First-principles data

With r²SCAN+U, we obtain for Cs2InPuBr6 (P21/c) a calculated energy gap of 1.74 eV.
Calculations on Nb3Mn2Fe (No. 123) with r2SCAN meta-GGA yield a niobium 4d density of states at the Fermi energy per eV per niobium atom of 0.50, a manganese 3d density of states at the Fermi energy per eV per manganese atom of 0.45 and an iron 3d density of states at the Fermi energy per eV per iron atom of 0.77.
Calculations on SrMgZn2Ga2 (No. 164) with r2SCAN meta-GGA yield an average imaginary part of the interband relative permittivity (800–2500 nm) of 22.
With r2SCAN meta-GGA, we obtain for Li2CdSiS4 (No. 82) an effective mass of holes in the a–b plane of 2.3 m0 and a hole mass parallel to the c-axis of 1.6 m0.
Calculations on Ba2SrCu3F14 (No. 15) with r2SCAN meta-GGA yield a net magnetic moment μ of 0.00 Bohr magnetons per atom.
Calculations on Sr3Pd2Al2 (No. 57) with r2SCAN meta-GGA yield a mean Bader charge on strontium atoms of 1.27 e, a mean Bader charge on palladium atoms of -1.93 e and a mean Bader charge on aluminum atoms of 0.03 e.
Calculations on orthorhombic HoMnO3 with r²SCAN+U shifted to the HSE06 gap (remark: 4f levels left out) yield a calculated offset of the absorption onset above the band gap of 0.77 eV, a photon energy at which the direct absorption coefficient reaches 10 μm⁻¹ of 2.95 eV, a 589 nm absorption coefficient due to k-conserving transitions of 0.019 per μm and a photovoltaic efficiency limit of a 0.5 μm film from direct optical transitions of 6.5 %.
With r²SCAN + spin-orbit coupling, we obtain for CsRbLi4As2 (No. 25) a spin splitting ΔEVB of 0.00 meV and a SOC-induced conduction-band spin splitting of 0.00 meV.
With r2SCAN meta-GGA, we obtain for Ca2PtGe (No. 11) a reflectivity (450 nm) of 30 %, a reflectivity (550 nm) of 44 %, a reflectivity (633 nm) of 48 % and a reflectivity (650 nm) of 49 %.
With r²SCAN+U, we obtain for RhTiF6 (P-1) a separation of the two highest valence bands in the VBM spin channel of 0.21 eV.
With r2SCAN meta-GGA, we obtain for Na2FeS2 (Ibam) a volume per atom of 20.3 Å3/atom.
Calculations on Rb2FeSe2 (No. 72) with r²SCAN+rVV10 yield a separation of the two highest valence bands in the VBM spin channel of 0.00 eV.
Calculations on La8C8Cl5 (No. 14) with r2SCAN meta-GGA yield a volume per atom of 21.4 Å3/atom.
Calculations on V5GaAl2 (I4/mmm) with r2SCAN meta-GGA yield a volume per atom of 14.0 Å3/atom.
Calculations on Na4OsN3 (Cc) with r2SCAN meta-GGA yield a m*h,b of 7.0 m0 and a hole effective mass along a of 11 m0.
Calculations on K2NpS3 (No. 12) with r²SCAN+rVV10 shifted to the HSE06 gap yield a calculated offset of the absorption onset above the band gap of 0.02 eV, a photon energy at which the direct absorption coefficient reaches 10 μm⁻¹ of 2.68 eV, a 589 nm absorption coefficient due to k-conserving transitions of 0.00 per μm and a photovoltaic efficiency limit of a 0.5 μm film from direct optical transitions of 9.9 %.
With HSE06 hybrid DFT, we obtain for KCrMo2O8 (No. 164) a maximum magnitude of the atomic-sphere moment μ(Cr) of 2.40 μB.
Calculations on Sr3TeSe2 (P-3m1) with r²SCAN+rVV10 yield a ∂Eg/∂p of -60.4 meV/GPa, a calculated derivative of the band gap with respect to ln V of 2.59 eV, a calculated derivative of the smallest direct gap with respect to ln V of 1.91 eV and an inverse volume compressibility of 42.9 GPa.
Calculations on Na2B2O4(OH)4·6H2O (P-1) with r²SCAN+rVV10 yield an EFG Vzz (B) of -0.56 ×10²¹ V/m², an asymmetry parameter η of the B EFG tensor of 0.19, a magnitude of CQ(B) of 0.554 MHz and a B NQR frequency ν_NQR (highest line) of 0.279 MHz.
Calculations on BaAg5 (No. 216) with r2SCAN meta-GGA yield an absorption cross section per unit volume of a small sphere in water from 400 to 700 nm of 32 μm²/μm³ and an absorption cross section per unit volume of a small sphere in water from 700 to 1350 nm of 6.0 μm²/μm³.
With r2SCAN meta-GGA, we obtain for Cr4Mn2Zn3C3 (No. 15) a plasma frequency ωp of 1.86 eV, a vF,rms of 1.86 ×10⁵ m/s, a λ × ρ0 of 31.7 ×10⁻¹⁶ Ω m², an ωp,min of 0.92 eV, a highest plasma frequency ωp in any direction of 2.21 eV and a resistivity scaling figure of merit ρλ for the best axis of 23.5 ×10⁻¹⁶ Ω m².
With r2SCAN meta-GGA, we obtain for NaCaDyF6 (No. 143) (remark: 4f levels left out) a calculated energy gap of 8.57 eV.
Calculations on Rb2K2OsO4 (No. 12) with r2SCAN meta-GGA yield an average osmium spin moment with its induced spin polarisation included of 2 μB.
Calculations on Pt2ZnIn (No. 139) with r2SCAN meta-GGA yield an interband ε2 at 3 eV of 13 and an interband ε2 at 5 eV of 7.7.
Calculations on La2Mg16Ru (R3m) with r2SCAN meta-GGA yield a plasma frequency ωp of 2.42 eV, a vF,rms of 3.37 ×10⁵ m/s, a λ × ρ0 of 31.6 ×10⁻¹⁶ Ω m², an ωp,min of 2.28 eV, a highest plasma frequency ωp in any direction of 2.66 eV and a resistivity scaling figure of merit ρλ for the best axis of 29.1 ×10⁻¹⁶ Ω m².
With r²SCAN shifted to the HSE06 gap, we obtain for RaAl2As2O7 (R32) a n(0) of 1.71, an optical permittivity ε_opt of 2.94, an index of refraction n for 589 nm light of 1.74, a Δn(λ → ∞) of 0.059, a birefringence value (Δn) at λ = 589 nm of 0.065 and an Abbe number of 40.
Calculations on SrCaNiWO6 (No. 7) with r²SCAN+U yield a calculated minimum direct band gap of 3.57 eV and a calculated band-gap energy (incl. SOC) of 3.42 eV.
With r2SCAN meta-GGA, we obtain for Fr2TaPo3O12 (No. 166) a L* of 47, a CIELAB red-green coordinate a* of -1, a yellowness (b*) of -5 and a CIE 1976 a,b chroma of 5.
With r2SCAN meta-GGA, we obtain for TlPd2S3 (R-3m) an energy separation between the two highest valence bands of 0.36 eV.
With r2SCAN meta-GGA, we obtain for Ba2In3GaAl4 (No. 115) an average Bader volume of Ba of 27.8 Å^3, an average Bader volume of In of 32.4 Å^3, an average Bader volume of Ga of 26.9 Å^3 and an average Bader volume of Al of 19.6 Å^3.
Calculations on Y2CuSn2 (No. 12) with r2SCAN meta-GGA yield a shortest Cu–Sn distance of 2.60 Å and a shortest Y–Sn distance of 3.09 Å.
With r²SCAN+U, we obtain for KW6O14(PO4)2 (No. 6) a net magnetic moment μ of 0.00 Bohr magnetons per atom.